{"formula": "BiCuO₂", "sg": "P2₁/m", "xc": "GW (G₀W₀@r2SCAN)", "calculated energy gap [eV]": 1.8}
{"formula": "TiSi on In2AsP(001)", "xc": "DFT-r2SCAN", "interfacial energy σ [J/m^2]": 0.55}
{"formula": "CeIrAl", "sg": "Pnma", "xc": "DFT-r2SCAN", "principal EFG component Vzz at the Ir site [×10²¹ V/m²]": 41.7, "EFG asymmetry (Ir)": 0.03, "abs(CQ) for Ir [MHz]": 823, "highest nuclear quadrupole resonance frequency of iridium [MHz]": 411}
{"formula": "V₂IrSi₂", "sg": "P4/mbm", "xc": "DFT-r2SCAN", "abs(CQ) for Ir [MHz]": 152, "highest nuclear quadrupole resonance frequency of iridium [MHz]": 76.0, "principal EFG component Vzz at the Si site [×10²¹ V/m²]": 2.16}
{"formula": "Sc₆AuP₂Se₃", "sg": "C2/m", "case": "gold-197 Mössbauer spectra", "xc": "DFT-r2SCAN", "QS(Au) [mm/s]": 1.60, "principal EFG component Vzz at the Au site [×10²¹ V/m²]": 13.5, "EFG asymmetry (Au)": 0.84}
{"formula": "interstitial Cl at the WSi₂(110)/Si(111) interface", "case": "1.95×10¹⁴ per cm²", "xc": "DFT-HSE06", "remark": "another sort of site lies lower; the contact is strongly strained; a lone dopant may differ; an idealized interface; the same calculation in r2SCAN failed its lab check", "ΔE_seg (bulk Si → interface) [eV]": -2.16, "segregation energy from bulk WSi₂ [eV]": -9.44}
{"formula": "SrIrIn₆", "sg": "P4/mmm", "xc": "DFT-r2SCAN", "abs(CQ) for Ir [MHz]": 6.89, "highest nuclear quadrupole resonance frequency of iridium [MHz]": 3.44}
{"formula": "Ti₄GeSe₈", "sg": "R3̄m", "xc": "DFT-HSE06", "largest unsigned sphere-projected magnetic moment among titanium sites [Bohr magnetons]": 0.88}